Calculated properties

1. pristine (110) face of NiAl, ordered monolayer of the carboxylic acid C13H26O2 (R-COOH → RCOO* + ½ H2, R = dodecyl), 4.33 molecules per nm², 1 per cell: rev-vdW-DF2 (remark: not checked against measurements) reaction energy per molecule relative to the uncoated surface and gas-phase molecules (negative = favorable) -2.48 eV, areal reaction energy ΔE/A (uncoated surface and gas as reference, ΔE < 0 favorable) -10.7 eV/nm², Φ_bare 4.95 eV
2. amorphous InGaZnO4 bearing 6.9 OH groups per square nanometer, C atom (bonded to 3 H and In; C-In 2.18 Å) of intact adsorbed (3-dimethylaminopropyl)dimethylindium, coverage 0.86 per nm²: PBEsol ΔSCF on r2SCAN+rVV10 geometries (remark: its lab check passed, but had no case like this; one small patch, and a learned potential made the glass; the surface is metastable, as it has a lower form; partly dissociated, with a bond stretched by over 18%; a bond of the surface opens) C 1s binding energy (referenced to the vacuum level of the adsorbate-free surface, calibrated to one measured line) 288.20 eV